Calculated properties

Calculations on the 12 non-hydroxyl O atoms (those within 4 Å of the defect) at interstitial H (charge -1; as a hydroxyl; nearest metals Zn at 2.5 Å, In at 2.7 Å, Ga at 2.9 Å, In at 3.0 Å and In at 3.0 Å) in amorphous InGaZnO4 generated with a cooling rate of 270 K/ps with r2SCAN meta-GGA (remark: not checked against measurements; a learned potential made the glass; it may ionize in a larger cell; metals trap two of the electrons, and in HSE06 such forms are almost never as stable as charge +1; without the cell's charged background, about 0.2 eV higher per unit of positive charge) yield a mean initial-state O 1s binding-energy shift (relative to the same atoms without the defect) of -0.08 eV.